DFT results

SevenNet-0 (machine-learned potential) gives titanium niobium indium carbide (TiNbInC) [No. 186] a lowest optical phonon at the zone centre (negative if imaginary) of 51.35 cm⁻¹.
DFT-PBEsol predicts that In5AlN5P [No. 156] has a density of 6.079 g/cm³, a mean distance to the nearest neighbour of 2.123 Å, a lattice constant a of 3.535 Å, a lattice constant c of 17.73 Å and a mean distance from the In site to its first shell of neighbours of 2.159 Å.
DFT (r2SCAN) gives scandium gallium aluminum nitride (Sc2Ga2AlN5) [No. 12] (on the lattice of Sc2In2AlN5) an electron effective mass of 0.56 m_e.
DFT-PBEsol gives Ga3AlP4 [P3m1] (-2% uniaxial strain along [0001]) a lowest optical phonon at the zone centre (negative if imaginary) of 58.10 cm⁻¹.
PBE+U predicts that intermetallic Mg3Sc [No. 221] has a bulk modulus of 43 GPa.
DFT-PBEsol gives barium iron phosphide (BaFe2P2) [No. 139] (at 10 GPa) a density of states within about 0.2 eV of the Fermi level of 0.470 states/eV per atom.
DFT-PBE gives intermetallic NiIr [No. 74] a density of states within about 0.4 eV of the Fermi level of 1.607 states/eV per atom, a spin polarisation near the Fermi level of -5.72 %, a largest spin moment on one atom of 0.263 μB and an energy relative to the P4/mmm order of 13.87 meV/atom.
hybrid DFT (HSE06) gives GeTiO4 [P63] a calculated smallest direct gap of 6.124 eV.